Calculated properties

Crystal & Symmetry & Functional & Permittivity at 633 nm (ε1) & Permittivity at 633 nm (ε2) \\
\hline
hexagonal Mg4Pd2In & P63/mmc & r2SCAN & -19 & 16 \\
rhombohedral Zr2RhAl3 & R-3m & r2SCAN & -6.1 & 19 \\
hexagonal LaRh & P63/mmc & r2SCAN & 7.7 & 16 \\
orthorhombic La3Pt2Cu2Ge4 & Immm & r2SCAN & 2.3 & 12 \\
La2RuAg & Fm-3m & r2SCAN & -0.74 & 22 \\
orthorhombic Ru2AlP & Cmcm & r2SCAN & 4.8 & 18 \\
orthorhombic WIr3 & Pmmn & r2SCAN & 17 & 38 \\
Cu3MgFe2O8 & R-3m & r2SCAN+U & 6.5 & 2.7 \\
monoclinic Cu4Zn5Al & C2/m & r2SCAN & -19 & 15 \\
tetragonal Ca2Au3Al4Ge & P-4m2 & r2SCAN & -7.9 & 13 \\
rhombohedral Y4C2Te & R-3m & r2SCAN+rVV10 & 8.2 & 8.4 \\
monoclinic CuAgSn4 & C2/c & r2SCAN & -26 & 28 \\
trigonal Zr2CuAuGa2 & P3m1 & r2SCAN & 7.6 & 24 \\
cubic Rb4AgZn3F12 & Im-3m & r2SCAN & 1.8 & 0.67 \\
ScCu2Ga2 & P4/nmm & r2SCAN & -3.5 & 12 \\
rhombohedral BiNi2Te3 & R-3m & r2SCAN+rVV10 & -5.5 & 17 \\
hexagonal Ca3ZnGa3Ge2 & P-62m & r2SCAN & 2.8 & 38 \\
tetragonal TiNb5Ru10B4 & P4/m & r2SCAN & 28 & 32 \\
tetragonal Y2Pt4In3Si & P-4m2 & r2SCAN & -5.3 & 15 \\
hexagonal Sc3Ru3Ge2P & P-62m & r2SCAN & 9.7 & 19 \\
monoclinic AgSb & C2/m & r2SCAN & 2.4 & 11 \\
rhombohedral Ge3Te4 & R-3m & r2SCAN+rVV10 & 18 & 23 \\
Ag12AlSn3 & P4/mmm & r2SCAN & -17 & 6.5 \\
monoclinic PdSn4P2 & P2/m & r2SCAN+rVV10 & 12 & 19 \\
monoclinic Pd6Au2In & C2/m & r2SCAN & -9.8 & 19 \\
cubic ErHg & Pm-3m & r2SCAN & 1.4 & 16 \\
tetragonal LaCoB & P4/nmm & r2SCAN+rVV10 & 4.1 & 15 \\
orthorhombic Ba2AgZn5 & Cmcm & r2SCAN & -11 & 14 \\
Hf2PdSb3 & P-4m2 & r2SCAN & -2.8 & 19 \\
orthorhombic V2RhIr5 & Amm2 & r2SCAN & 15 & 55 \\
Zr2MoIn & P4/mmm & r2SCAN & 12 & 21 \\
Heusler Ni2TaGa & - & r2SCAN & 13 & 11 \\